Simulation summary

According to Stillinger-Weber (force field), Hg5Se2Te3 in Cm has a mean atomic volume of 31.4 A^3/atom.
According to PBEsol, GeSi6C in Pm (+3% biaxial strain in the (010) plane) has a maximum distance from C to its first-shell neighbors of 2.115 Å and a lattice strain Δd/d0 of the (010) planes of -1.989 %.
According to PBE+D3(BJ), tetragonal HI2Na3 in P4/mmm, no. 123 has a formation energy from the elements of -0.96 eV/atom.
At the SevenNet-l3i5 (machine-learned potential) level, tetragonal Al2CoRu in P4/mmm, no. 123 shows a stiffness matrix element C44 of 79.97 GPa, a Hill-averaged Poisson ratio of 0.315, an isotropic aggregate VP of 6.591 km/s, a vt (polycrystal) of 3.428 km/s and an elastic-constant Debye temperature TD of 489.7 K.
At the LDA level, zirconium carbosulfide MAX phase (under biaxial strain of +2.4% in the (11-20) plane, other dimensions fixed) shows an average DOS within approximately ±0.2 eV of the Fermi level of 0.209 states/eV per atom.
At the r2SCAN level, orthorhombic ordered Na0.5Li0.5AlO2 in C2221, no. 20 (remark: doubtful: it includes the strain energy of another functional's geometry) shows a formation energy from the elements of -2.92 eV/atom.
At the PW91 level, tetragonal HgNa2O2 in I4/mmm, no. 139 (+1.6% biaxial strain parallel to (001)) (remark: doubtful) shows a direction-averaged hole mass mh (harmonic mean) of 1.962 mₑ.
According to HSE06@PBE, tetragonal ordered Cs0.5Rb0.5PbBr3 in P4/mmm, no. 123 has a calculated direct gap Eg,dir of 2.123 eV.
According to GFN1-xTB (tight binding), cubic CSn7 in P-43m, no. 215 has a mean atomic volume of 28.1 A^3/atom.
At the PBE level, a 2D sheet of carbon (biaxially strained in plane by +2.4%) shows an E_strained − E_unstrained of 35.63 meV atom⁻¹ and a mean in-plane 2D stress (positive = tensile) of 8.840 N/m.
According to PBEsol, orthorhombic NbPt2 in Immm, no. 71 (cell parameters taken from VPt2) has an average DOS within approximately ±0.2 eV of the Fermi level of 0.464 states/eV per atom and a mean magnitude of the group velocity on the Fermi surface of 6.873 10⁵ m/s.
At the PBEsol level, Sr2MgWO6 in P4/mcc (remark: doubtful) shows a direction-averaged hole mass mh (harmonic mean) of 1.363 mₑ.
According to PBE, monoclinic Au3Pd2Pt2Rh in P2/m, no. 10 (-2% biaxial strain parallel to (001)) has a maximum distance from Au to its first-shell neighbors of 2.945 Å and a lattice strain Δd/d0 of the (001) planes of 2.168 %.
According to r2SCAN+rVV10, PtCrO2 in R-3m (remark: not the ground state) has a DOS spin polarization near EF of -5.09 % and a maximum local spin moment of 2.855 μB.
At the LDA level, moncheite (platinum ditelluride) shows a lowest optical-branch frequency at the BZ center (negative for an imaginary mode) of 103.8 cm-1.
At the SCAN level, MgRh6P4 in P-6m2 shows a calculated energy band gap of 0.00 eV.
According to rev-vdW-DF2, PtWS4 in P2/m has a formation energy from the elements of -0.43 eV/atom.
According to GLLB-SC, trigonal Ge2SbScTe5 in P3m1, no. 156 has a direction-averaged hole mass mh (harmonic mean) of 0.126 mₑ.
At the r2SCAN level, orthorhombic NbRu3TaTi in Pmm2, no. 25 (8 GPa) shows an average DOS within approximately ±0.4 eV of the Fermi level of 0.733 states/eV per atom.
At the r2SCAN+rVV10 level, orthorhombic HO2Sc in Cmc21, no. 36 (2 GPa) (remark: doubtful) shows a direction-averaged hole mass mh (harmonic mean) of 1.063 mₑ.
At the PBE level, CdCoO2 in R3m (remark: not the ground state) shows a mean magnitude of the group velocity on the Fermi surface of 1.421 10⁵ m/s and a maximum local spin moment of 2.546 μB.
According to PBEsol, a 2D sheet of GePb3SSe2Te (uniaxial Δa/a0 = -0.75%, with a the shortest lattice vector) (remark: doubtful) has an ionisation energy of 4.69 eV.
At the PET-OMat-S+D3(BJ) (machine-learned potential) level, tetragonal zinc tin nitride in P-4m2, no. 115 shows an energy relative to the ordered R3m structure of -94.14 meV atom⁻¹.
At the GFN1-xTB (tight binding) level, hexagonal MoSSe in P63mc, no. 186 (+2.25% biaxial strain parallel to (0001)) (remark: doubtful: it relaxed to a cell whose proportions differ from the given one's by over 8%) shows an E_strained − E_unstrained of 9.806 meV atom⁻¹ and an average in-plane stress (σxx + σyy)/2 (tensile > 0) of 3.542 GPa.
According to PBEsol, Sr2RuSnO6 in I4/m (-1.6% uniaxial strain along [001]) has an average DOS within approximately ±0.2 eV of the Fermi level of 0.467 states/eV per atom, a DOS spin polarization near EF of -99.46 %, a maximum local spin moment of 1.375 μB, an E_strained − E_unstrained of 2.548 meV atom⁻¹ and a uniaxial stress (+ tensile, − compressive) of -4.153 GPa.
At the LDA level, orthorhombic O9Pb3Ti2Zr in Cmmm, no. 65 shows a formation energy from the elements of -2.75 eV/atom.
According to RPBE, Ca4HfN4 in P-1 (+1% biaxial strain in the (100) plane) has a calculated direct gap Eg,dir of 1.407 eV.
At the PBE level, FeCo7 in P4/mmm shows an average DOS within approximately ±0.2 eV of the Fermi level of 1.068 states/eV per atom, a DOS spin polarization near EF of -69.51 % and a maximum local spin moment of 2.565 μB.
According to PBEsol, rhombohedral Fe3GaO6 in R3, no. 146 (under biaxial strain of +1% in the (0001) plane, other dimensions fixed) has a calculated energy band gap of 0.72 eV.
According to LAK, tetragonal ordered Sr0.5Ca0.5ZrO3 in P4/mmm, no. 123 (remark: doubtful) has a direction-averaged hole mass mh (harmonic mean) of 1.322 mₑ.
According to PBE, GeSi2 in I-4m2 (remark: doubtful) has an electron effective mass of 0.27 mₑ.
At the PBEsol level, orthorhombic As2OSi2 in Cmc21, no. 36 shows a unit-cell parameter a of 10.40 Å, a unit-cell edge length b of 6.312 Å, a cell parameter along the c axis of 6.017 Å, a crystallographic density Dx of 3.734 g/cm3, an average nearest-neighbor distance of 1.944 Å and a smallest first-neighbour distance of oxygen of 1.674 Å.